DFT results

corundum (Al₂O₃), Cu–Mg complex (Cuᵢ–Mg_Al), ground-state configuration in each charge state / DD-r2SCAN (remark: not checked against measurements) / relaxation volume in charge state 0: 13.0 Å3 / formation energy sensitivity to equibiaxial tensile strain in the (001) plane for the defect with charge 0, ∂E_form/∂ε: -235 meV/% / slope of defect formation energy vs. axial tensile strain, uniaxial stress in the [100] direction, q = 0: -83 meV/%
hydroxylated monoclinic ZrO2(001), with 7.5 bridging OH per nm², surface O atom (bonded to H and 2 Zr, and to Hf of the adsorbate; 0.2 Å above the adsorbate-free surface's top heavy atom) beside the adsorbed product of the step O-Hf(NEtMe)3* + H2O → O-Hf(NEtMe)2(OH)* + HNEtMe (earlier: Hf(NEtMe)4 binds at O-H and loses NEtMe as HNEtMe), coverage 0.93 per nm² / r2SCAN+rVV10 (remark: the product may have lower forms) / O–H bond length: 0.96 Å / minimum O–Zr bond length: 2.25 Å / longest O-Zr bond distance: 2.40 Å / length of the O-Hf bond to the adsorbed species: 2.19 Å
an extra Be atom in amorphous W36Si14N50, relaxed from the largest voids, mean over sites / r2SCAN (remark: not checked against measurements; a learned potential made the glass) / solution energy with bulk beryllium as the reference state: -0.89 eV
amorphous InGaZnO4 of low density (4.75 g/cm³), O atom (neighbours Ga at 1.85 Å (which has 4 O), Ga at 1.88 Å (4 O), In at 2.20 Å (6 O)), defect-free, quenched sample 6, 1 eV broadening, energy scale calibrated to ZnO's measured peak / r2SCAN with half a core hole (remark: such values missed their lab check; a learned potential made the glass) / photon energy at which the O K-edge absorption cross section first reaches 0.25 Mb: 532.40 eV / centroid energy of the O K-edge absorption spectrum between 528 and 548 eV: 538.90 eV / O K-edge XAS peak position (1st of 2 peaks): 536.0 eV / O K-edge absorption peak energy (2nd of 2 peaks): 539.5 eV
chlorinated (1̄11)-oriented slab of monoclinic HfO₂ with 9.2 × 10¹⁴ chlorine atoms per cm², ligand transfer Cl* + Zn(CH3)2 → CH3* + ZnCl(CH3), which hands CH3 to a top Hf atom (originally bonded to 4 O and 3 Cl), surface area of 1.31 nm² per cell / rev-vdW-DF2//r2SCAN+rVV10 (remark: not checked against measurements; includes the strain of a crowded layer) / adsorption energy of the reactant in the initial state, negative when bound: -0.31 eV / ΔE_rxn (separated reactants → separated products, lowest-energy surface configuration found): 0.47 eV
the aqueous cleavage of the Zr-N bond of Zr(OH)3-NHZr(OH)3 (a cluster model of the oxidised surface of a nitride of Zr) by acid hydrolysis with H3O⁺, 3 further explicit waters, etchant at 1 mol/L, hydrolysis / ωB97M-V/SMD//B3LYP-D4 (remark: this method missed its lab check; the metal has fewer neighbors than in many solids, so may react far more easily than its film; the metal may hold too few waters; ωB97M-V's barriers on metals are below measured ones; forms with a further bridge, which can be much lower, were left out) / implicit-solvent correction to the activation free energy at 25 °C: -0.1 kJ mol⁻¹ / ZPE correction to the activation free energy at 25 °C: -8.5 kJ mol⁻¹ / thermal enthalpy part of the Gibbs energy barrier at 25 °C: -0.2 kJ mol⁻¹ / −TΔS‡ at 25 °C: -1.0 kJ mol⁻¹
third transition state in the aqueous cleavage of the Zr-N bond of ZrF3-NH2 (a cluster model of the oxidised surface of a nitride of Zr) by HF2⁻, 3 further explicit waters, etchant at 1 mol/L, a path on which the metal first binds the new group; at this point: Zr-N breaks / B3LYP-D4/C-PCM / Zr(central)–N(leaving) bond length: 2.978 Å / magnitude of the imaginary wavenumber: 163 cm^-1
rutile TiO₂, Tc substitutional on Ti (TcTi), charge -2, spin 3/2, about Cs symmetry, nucleus: O with 2 Ti at 1.87 to 2.01 Å and 1 Tc at 1.97 Å, 1.97 Å from the atom with the most spin / r2SCAN on HSE06 geometries (remark: this charge is never the stable one) / e²qQ/h for ¹⁷O: -2.09 MHz / Voronoi atomic spin population ρ: 0.079 electrons
Si vacancy near the nitrided SiO₂/4H-SiC interfaces on both polar faces, depth 3.2 Å into 4H-SiC measured from interface 1, the (0001) Si face of 4H-SiC facing nitrided SiO₂ / HISS (remark: one site in one model; the same calculation in HSE06 missed its lab check) / Fermi level above the 4H-SiC VBM at which charge states -2 and -3 have equal formation energy: 3.15 eV
amorphous ternary oxide containing indium and zinc in a mole ratio of 1 to 2, O atom (neighbours In at 2.12 Å (which has 6 O), In at 2.18 Å (6 O), Zn at 2.20 Å (5 O), In at 2.28 Å (5 O)), defect-free, melt-quenched sample 6, broadened by 1 eV, energy scale aligned to the experimental peak of ZnO / LAK with a full core hole on r2SCAN geometries (remark: not checked against measurements; a learned potential made the glass) / O K-edge XAS peak cross-section (1st of 4 peaks): 0.99 Mb / X-ray absorption cross-section σ at the 2nd of 4 O K-edge peaks: 0.64 Mb / maximum cross-section of the 3rd of 4 peaks in the O K-edge absorption spectrum: 0.73 Mb / O K-edge XAS intensity at the top of peak 4 of 4 (as a cross section): 0.40 Mb
first transition state in the aqueous cleavage of the Si-C bond of Si(OH)3-CH3 (a cluster model of a low-k organosilicate) by F⁻, no further explicit waters, etchant at 1 mol/L, associative path; at this point: Si-F forms / ωB97M-V/SMD//B3LYP-D4 / Wiberg bond index (WBI) for the Si-C bond to the departing group: 0.77 / net atomic charge of the silicon centre from intrinsic atomic orbitals: 1.83 e / leaving-carbon IAO charge: -0.94 e / Wiberg bond index (WBI) for the incipient Si–F bond: 0.18
Ta₂C in No. 164, vacancy-mediated Mg diffusion, substitutional on the Ta site, paired with V_Ta / r2SCAN (remark: not checked against measurements; activation energies built on it missed their lab check) / migration barrier within the (001) plane: 3.76 eV / upper bound on the migration barrier for three-dimensional diffusion: 6.43 eV / highest saddle-point energy for solute jumps, relative to the most stable solute–vacancy pair: 2.73 eV